Compound, Functional, Remark, Result
Pnma SrZrO₃(010) with a Fm3̄m NaCl(100) overlayer, r2SCAN+rVV10, -, work of separation 1.10 J/m²; shortest distance across 2.43 Å; interface dipole 0.387 eV
Bi contact to InAlAs₂(001), r2SCAN with HSE06 band edges, this method failed a lab check: a barrier's change between two contacts on one III–V crystal; this method failed a lab check: a barrier's change between two nitrides or other such compounds on Si or Ge, electron barrier 0.558 eV; hole barrier 0.802 eV
I4/mcm TlInSe₂(110) with a Fm3̄m Ag(111) overlayer, r2SCAN+rVV10, this method failed a lab check: work of separation, work of separation 0.559 J/m²
Fd3̄m Si(111)/P2₁/m PbTi₃O₇(001) heterojunction, r2SCAN+rVV10 with HSE06 band edges, -, valence offset (film less substrate) 2.41 eV; conduction offset (film less substrate) 0.244 eV